DFT results

At the transition-state theory on PBEsol level, isolated W_ad on Rh(111) (biaxial tension, ε = 3%) (remark: not checked against measurements) shows a jump rate per path along the easiest diffusion direction at 25 °C of 28000 s⁻¹, a jump rate per path along the easiest diffusion direction at 100 °C of 1.1e+06 s⁻¹, a jump rate per path along the easiest diffusion direction at 250 °C of 7.7e+07 s⁻¹ and a jump rate per path along the easiest diffusion direction at 400 °C of 8e+08 s⁻¹. According to transition-state theory on PBEsol, an isolated Pt adatom on Ir(110) (remark: the same calculation in r2SCAN+rVV10 missed its lab check on barriers) has a jump rate per path along the easiest diffusion direction at 25 °C of 5.2e-05 s⁻¹, a jump rate per path along the easiest diffusion direction at 100 °C of 0.11 s⁻¹, a jump rate per path along the easiest diffusion direction at 250 °C of 630 s⁻¹ and a jump rate per path along the easiest diffusion direction at 400 °C of 77000 s⁻¹. At the transition-state theory on PBEsol with r²SCAN+rVV10's prefactor level, W/Au(111) (single adatom, 3% biaxial compression) (remark: not checked against measurements; the adatom is metastable, as it's lower once it enters or rearranges the surface) shows a jump rate per path along the easiest diffusion direction at 25 °C of 4.9e+10 s⁻¹. According to transition-state theory on RPBE with r²SCAN+rVV10's prefactor, a single Co adatom on Ge-substituted Cu(111) (Ge in 1/4 of the top layer) (remark: not checked against measurements; the added element's arrangement is assumed; only a scale, as the barrier is under 3 kT) has a jump rate per path along the easiest diffusion direction at 100 °C of 1.3e+11 s⁻¹, a jump rate per path along the easiest diffusion direction at 250 °C of 2.9e+11 s⁻¹ and a jump rate per path along the easiest diffusion direction at 400 °C of 4.6e+11 s⁻¹. At the transition-state theory on r²SCAN+rVV10 with PBEsol's prefactor level, an isolated Pb adatom on Ru(101̄0) (remark: this method missed its lab check on barriers; the slab's magnetism may be an artefact) shows a jump rate per path along the easiest diffusion direction at 25 °C of 1.7e+08 s⁻¹, a jump rate per path along the easiest diffusion direction at 100 °C of 1.1e+09 s⁻¹, a jump rate per path along the easiest diffusion direction at 250 °C of 9.1e+09 s⁻¹ and a jump rate per path along the easiest diffusion direction at 400 °C of 2.9e+10 s⁻¹.